First-principles data

Task: estimate the HSE06 (relaxed in HSE06) result for interstitial O in amorphous InGaZnO4 of low density (4.75 g/cm³) (at a site where it rests at charge 0 as a peroxide ion, with O bonded to Ga at 1.90 Å, In at 2.28 Å, and O bonded to Zn at 2.15 Å, In at 2.25 Å, In at 2.26 Å) (remark: a learned potential made the glass; not checked against measurements, and a related check on crystals missed; the RPA puts such levels lower in energy; one site in one model; includes a lasting rearrangement of the glass).
Answer: charge-state transition level (0/2−) under the CBM 1.35 eV

Task: estimate the optB88-vdW//rev-vdW-DF2 result for chd adsorbed on Ru(0001) precovered with 1.3 dmbd per nm² (1.59 nm² cell, chd: 1,3-cyclohexadiene, dmbd: 2,3-dimethylbutadiene) (remark: the same calculation in rev-vdW-DF2 missed its lab check on clean surfaces).
Answer: E_ads (negative if bound) -2.09 eV

Q: What does r²SCAN+rVV10 give for the band of the O-H stretch of weakly hydrogen-bonded OH bonded to Al (3 modes per cell) at the reacting site before the step O-H* + SiMe3(NMe2) → O-SiMe3* + HNMe2 on AlN(10-10), with one OH on each top Al and one H on each top N (0.9 nm² cell)?
A: The avg. bond length (stretching bonds) is 0.965 Å, the Cartesian interatomic force constant along the bond is 48.5 eV/Å² and the H···O hydrogen-bond length is 2.35 Å.

Task: estimate the DD-PBE0 on HSE06 geometries result for Mg on Si's site next to S on C's site in 4H-SiC in P63mc (4H polytype, charge +1, spin 1/2, on the quasi-cubic site of C and the quasi-cubic site of Si, about C1 symmetry, nucleus: Si with 4 C at 1.85 to 1.90 Å, 1.85 Å from the atom with the most spin) (remark: the isotropic part lacks core polarization).
Answer: ²⁹Si isotropic hf coupling (Axx + Ayy + Azz)/3 21.6 MHz and ²⁹Si dipolar hyperfine coupling T (A∥ = a_iso + 2T) -0.26 MHz

Task: estimate the HSE06 on r²SCAN geometries result for an O atom (bonded to 2 Ga and 1 Zn; 3.34 Å from the defect) at interstitial H (charge -1; as a hydroxyl; nearest metals Zn at 2.2 Å, Zn at 2.5 Å, Ga at 2.7 Å, Ga at 2.8 Å and Ga at 3.0 Å) in amorphous ternary oxide containing gallium and zinc in a mole ratio of 1 to 1 (remark: such values missed their lab check; a learned potential made the glass; metals trap two of the electrons; the sign means little, as η is near 1).
Answer: electric quadrupole coupling constant C_Q of the O-17 nucleus -4.11 MHz

Q: What does r²SCAN give for an O atom (of a hydroxyl; neighbours Ga at 1.89 Å (which has 3 O), In at 2.22 Å (6 O); H at 0.983 Å; 0.98 Å from the defect) at an O vacancy holding two H (charge +2; as one H on metal and a hydroxyl; the missing O was bonded to 3 Ga; nearest metals Ga at 1.5 Å, Zn at 2.9 Å, Ga at 3.0 Å, Ga at 3.0 Å and Ga at 3.0 Å) in non-crystalline In–Ga–Zn oxide with [In]:[Ga]:[Zn] = 1:4:1 (remark: not checked against measurements; a learned potential made the glass; includes a lasting rearrangement of the glass; without the cell's charged background, about 0.2 eV higher per unit of positive charge; with the core hole its sign may differ)?
A: The O 1s BE shift (initial state only) vs. mean O BE of the defect-free film is 0.41 eV and the initial-state contribution to the O 1s binding energy shift, referenced to the same atom with no defect present is 0.28 eV.

Task: estimate the r²SCAN+rVV10 result for the etch step (*Si)2SiBr2 + Br(g) → (*Si)SiBr3 + *Si• (Br• breaking the Si-Si back bond; once the site has reacted with 1 HBr) on Si(100)-(2×1) slab fully H-capped at the dimers, one H per dimer atom (1.18 nm² cell) (remark: not checked against measurements; the path was followed in a higher electronic state; without the halogen atom's spin-orbit coupling).
Answer: product energy with respect to the separated reactants -1.37 eV

Task: estimate the r²SCAN+rVV10 result for the band of the rock of CH3 bonded to C (mixed with the twist of CH2 bonded to C and Ir; the highest in wavenumber of 3 such; 2 modes per cell) at the reacting site after the step ZnEt* → Zn* + Et* (earlier: ZnEt2 dissociates at its bond to Et) on uncovered (111) face of iridium (1.0 nm² cell) (remark: noisy force constants; the product may have lower forms).
Answer: relative contribution of the named vibration to the band 44 %

Q: What does r²SCAN molecular dynamics give for the recoil ejection of SiO from the surface of 2×1-reconstructed Si0.5Ge0.5(100) with one H on each dimer atom, modified by adding O at 13.1 per nm² (kick along the outward normal to the group SiO as a whole with ligands that it shared with its neighbours, which has 3 Si-O and 1 O-Si bonds to the surface and whose Si lies 4.83 Å below the highest atom, 1.22 nm² cell at 0 K, one trajectory after a recoil of 22.4 eV)?
A: The rise in potential energy 64.47 fs into the simulation is 14.48 eV, the rise in potential energy 81.25 fs into the simulation is 16.58 eV, the rise in potential energy 103.75 fs into the simulation is 16.76 eV, the rise in potential energy 129.25 fs into the simulation is 15.01 eV, the rise in potential energy 159.11 fs into the simulation is 15.06 eV and the rise in potential energy 191.71 fs into the simulation is 15.82 eV.

Task: estimate the PBEsol ΔSCF on r²SCAN+rVV10 geometries result for a surface Zn atom (bonded to 4 O; 1.4 Å below the adsorbate-free surface's top heavy atom) beside intact adsorbed SiMe3(NMe2) on hydroxylated wurtzite ZnO(0001) surface with 5.6 OH per nm² in bridge sites (coverage 0.92 per nm²) (remark: its lab check passed, but had no case like this; the slab has an unscreened polarization field; the slab's own field lowers the top's lines by roughly 0.2 eV against the substrate's; a bond of the surface opens).
Answer: Zn 2p3/2 core-level shift with respect to the substrate line 0.53 eV

Task: estimate the DD-r²SCAN + one-dimensional multiphonon theory with HSE06 coupling result for a substitutional N impurity at the O site in baddeleyite (ZrO2) (on the O site with 3 Zr neighbours at a mean 2.09 Å, net spin 0 μB at charge +3 and 1 μB at charge +2, in a metastable form at charge +2) (remark: one charge is never the lowest (negative U); the spin is unsure; a lower electronic state was found; the carrier changes its orbital on the way; one vibration describes it poorly; from an extrapolated curve; near or past the s-wave limit, so it only shows fast capture; such values missed their lab check badly, and real capture can be far faster).
Answer: electron-capture cross section of the +3 charge state at 300 K, direct multiphonon process 7e-13 cm²

Q: What does r²SCAN give for boundary diffusion of Bi along the commensurate (coincidence) Cu(111)/3C-SiC(111) interface, Si termination (matched at 13:9 surface cells, rotated by 13.9°, SiC strained by -1.4% and -1.4%) (remark: this method missed its lab check; an idealized interface)?
A: The activation energy for diffusion along [-101] (including any defect formation energy) is 1.75 eV, the activation energy for diffusion along [1-21] (including any defect formation energy) is 1.75 eV, the activation energy difference relative to bulk diffusion, along the easiest direction is 0.29 eV and the activation enthalpy of s·δ·Dgb relative to volume diffusion, lowest-energy direction is -0.36 eV.

Q: What does r²SCAN+rVV10//rev-vdW-DF2 give for SiCl2I(ads) → SiCl2(ads) + I(ads) on HfSi(210) (Si termination, b < c < a setting) (remark: not checked against measurements)?
A: The surface reaction energy ΔE, each adsorbate in its own cell is -0.19 eV.

Q: What does r²SCAN+rVV10//rev-vdW-DF2 give for Al(C2H5)3Cl surface species on a NiAl(100) slab with aluminum termination (remark: the same calculation in rev-vdW-DF2 missed its lab check)?
A: The ΔEf [Al(s), CH4(g), HCl(g), H2(g) reference] is 1.16 eV.

Task: estimate the LAK on r²SCAN geometries result for an O atom (of a hydroxyl; neighbours Ga at 1.91 Å (which has 4 O), In at 2.34 Å (6 O); H at 0.972 Å; 0.97 Å from the defect) at an O vacancy holding two H (charge +2; as one H on metal and a hydroxyl; the missing O was bonded to 2 In and 1 Ga; nearest metals In at 2.0 Å, In at 2.1 Å, Ga at 2.8 Å, Ga at 3.0 Å and Ga at 3.4 Å) in amorphous In-Ga-Zn oxide (In:Ga:Zn = 3:2:1) (remark: such values missed their lab check; a learned potential made the glass; the sign means little, as η is near 1).
Answer: electric quadrupole coupling constant C_Q of the O-17 nucleus -5.98 MHz and asymmetry parameter of the nuclear quadrupole interaction 0.89

Q: What does r²SCAN give for a substitutional N impurity at the O site next to a substitutional C impurity at the O site in HfO2 in Pca2_1, no. 29 (charge 0, at a 4-fold site of O, C1 symmetry, local vibrational mode: the only one, mainly a stretch of N-C) (remark: its lab check passed, but had no case like this)?
A: The harmonic wavenumber shift Δν for ¹⁵N-for-¹⁴N substitution at the defect's nitrogen atom is -13.7 cm⁻¹ and the harmonic vibrational frequency shift on substituting ¹³C for the defect's ¹²C is -21.5 cm⁻¹.

Q: What does r²SCAN ΔSCF on r²SCAN+rVV10 geometries give for a Ti atom (bonded to 4 O, and to 2 Si of the surface) of intact adsorbed Ti(OiPr)4 on clean C54-TiSi2(001) (coverage 0.64 per nm²) (remark: its lab check passed, but had no case like this; the thin slab distorts; the surface is metastable, as it has a lower form; its calibration, in a metal, may not carry over; less sure for a transition metal in a compound)?
A: The BE(Ti 2p3/2) relative to the Fermi edge with single-line experimental calibration is 455.29 eV.

Task: estimate the RPBE on r²SCAN geometries result for Ga diffusion by exchange with a vacancy in MoN in Pnma, no. 62 (on Mo's site, paired with a vacancy of Mo, axes b < c < a, rich limits set by the pure elements or spontaneous vacancies, ignoring other compounds) (remark: the same calculation in r2SCAN missed its lab check; the perfect host can distort, which makes this less sure; a structure wasn't relaxed in its final electronic state; diffusion in real samples may be far faster).
Answer: activation energy of diffusion with equilibrium vacancies, Mo-rich 2.94 eV and activation energy of diffusion with equilibrium vacancies, N-rich 2.51 eV

Q: What does DD-r²SCAN give for a substitutional Fe impurity at the Si site in β-Si3N4 (in its lowest form at each charge) (remark: the spin is unsure; not checked against measurements)?
A: The charge-state transition level (0/−) referenced to the VBM is 1.27 eV, the ∂(ε(0/-1) − E_VBM)/∂P is 0 meV/GPa and the linear pressure coefficient of E_CBM − ε(0/-1) is 14 meV/GPa.

Task: estimate the HSE result for oxygen vacancy with 2 incorporated fluorine atoms near the interface of amorphous ZrO2 on amorphous SiO2 (1.2 Å into the amorphous ZrO2 from interface 1) (remark: one site in one model).
Answer: total spin magnetic moment (q = 0) 0.00 Bohr magnetons

Task: estimate the G0W0@ωB97X-D3(BJ)//ωB97X-D3(BJ) result for gaseous GeHI3 (name: triiodogermane) (remark: not checked against measurements).
Answer: electron binding energy of occupied level 8, numbered downward from the highest with degenerate levels taken together 21.4 eV and electron binding energy of occupied level 9, numbered downward from the highest with degenerate levels taken together 22.6 eV

Q: What does RPBE//rev-vdW-DF2 give for SiH(CH3)3 adsorbed on (CH3)3CN-precovered Mo(110) with 2.9 (CH3)3CN per nm² (1.75 nm² cell) (remark: the same calculation in rev-vdW-DF2 missed its lab check on clean surfaces)?
A: The E_ads (negative if bound) is 0.43 eV.

Task: estimate the HSE06 ΔSCF on r²SCAN+rVV10 geometries result for an O atom (in a molecule with no bond to the surface; bonded to H and O; accepting an H bond from O, donating an H bond to O) of intact adsorbed H2O2 on α-Al2O3 (0001) (hydroxylated, bridging OH: 15.3 nm⁻²) (coverage 0.73 per nm²) (remark: less sure, as electrons probably drifted into a level that the hole pulls down).
Answer: O 1s core-level binding energy (CLBE, from the surface's pre-adsorption vacuum level, aligned to one measured peak) 538.23 eV and O 1s core-level shift with respect to the substrate line 4.08 eV

Task: estimate the ωB97M-V/C-PCM//B3LYP-D4 result for the aqueous cleavage of the Si-O bond of Si(OSiH3)2(OH)-OH (a cluster model of SiO2) by H2PO4⁻ (3 further explicit waters, etchant at 1 mol/L, associative path) (remark: this method missed its lab check; the change with temperature is unreliable).
Answer: log10(k_Eyring/s⁻¹) per bond at 80 °C with 1 mol/L etchant 4.8 and log10(k_Eyring/s⁻¹) per bond at 160 °C with 1 mol/L etchant 4.3